DFT results

Ag2Cu2Rh (space group C2/m) | r2SCAN meta-GGA | average nearest-neighbor distance around Cu (CN = 12) 2.721 Å | average nearest-neighbor distance around Ag (CN = 12) 2.739 Å
NbCuNi6 (space group Cmmm) | r2SCAN meta-GGA | average nearest-neighbor distance around Cu (CN = 12) 2.512 Å
Co3Cu2NiPt6 (space group C2/m) | r2SCAN meta-GGA | average nearest-neighbor distance around Cu (CN = 12) 2.679 Å | average nearest-neighbor distance around Ni (CN = 12) 2.675 Å
Pd6Cu2AuZn3 (space group Cmmm) | DFT (PBEsol) | average nearest-neighbor distance around Cu (CN = 12) 2.750 Å
Ag6CuIn4Ni (space group Cm) | DFT (PBEsol) | average nearest-neighbor distance around Cu (CN = 12) 2.881 Å | average nearest-neighbor distance around Ni (CN = 12) 2.873 Å
Pd3Ni3CuAu2In3 (space group P-1) | r2SCAN meta-GGA | average nearest-neighbor distance around Cu (CN = 12) 2.749 Å